First-principles data

Ru7Pt3 (Amm2); PET-MAD-S 1.6 (machine-learned potential) (remark: without LO-TO splitting); top zone-centre optical mode 238 1/cm
Cu2ScGaO4 (P-3m1); AM05+U; cell volume per atom 11.8 Å³/atom
AlGe2TaO6 (Fm-3m), at 2 GPa; LDA; lattice parameter along the a axis 7.562 angstrom; density ρ 6.900 g/cm3; average nearest-neighbor distance 2.019 angstrom; shortest bond length from Ge to its first coordination sphere 2.674 angstrom; largest Ge–ligand distance in the first coordination shell 2.674 angstrom; ΔV/V_0 -0.923 %
MnFeCoNi5 (Pmm2); PET-OMat-S (machine-learned potential); cell volume per atom 11.1 Å³/atom
MgRuSn4 (I4/mcm), -2.4% biaxial strain in the (001) plane; PBE; relative change in the (001) interplanar spacing 1.459 %
Mg3Hg3S5Se (P3m1); PET-OMAD-S (machine-learned potential) (remark: without LO-TO splitting); top zone-centre optical mode 326 1/cm
CdZn3S3Se (Cm), +0.8% biaxial strain in the (001) plane; r2SCAN; cell volume per atom 21.9 Å³/atom
Cs2Co3N2S (P6/mmm); revPBE; D(E) averaged from about 0.2 eV below to about 0.2 eV above E_F 0.901 states/eV per atom; spin polarization near the Fermi level -30.99 %; max. atomic spin moment m_s 1.799 μB
MnFe2Ni3 (P2/m); LDA; D(E) averaged from about 0.2 eV below to about 0.2 eV above E_F 1.055 states/eV per atom; spin polarization near the Fermi level -2.49 %; max. atomic spin moment m_s 2.662 μB
ordered In0.6Al0.4P (R3m), on the lattice of Ga3Al2P5; PBE; average nearest-neighbor distance 2.346 angstrom; average distance from the In site to its 4 nearest neighbors 2.434 angstrom
Pb2HfTiO6 (P4mm); PBEsol; ε_s 154.1
Co3Bi2S2 (C2/m); SevenNet-0 (machine-learned potential); compression modulus 29 GPa
Ni3Cu2Al5 (P4/mmm), +1.5% uniaxial strain along [110]; PBE; uniaxial normal stress (compression negative) 2.426 GPa
Pb2SnCd2S5 (R3m); PBEsol; cell volume per atom 22.7 Å³/atom
CsNa7Ni2O6 (C2/m); PBE+U; formation enthalpy -1.37 eV/atom
WMo3S7Se (P3m1); HSE06@PBE; calculated VBM–CBM gap 1.07 eV